Computed values

Q: What does r²SCAN on HSE06 geometries give for the Ge<sub>Zr</sub>-Hf<sub>Zr</sub> associate in m-zirconium oxide (charge +1, spin 1/2, about C1 symmetry, nucleus: Zr with 7 O at 2.03 to 2.22 Å, 2.22 Å from the atom with the most spin) (remark: the isotropic part is numerically unsure by about 3 MHz; the isotropic part lacks core polarization; in a test radical the isotropic part was over 25% off the all-electron value)?
A: The a<sub>iso</sub>(⁹¹Zr) is 8.63 MHz.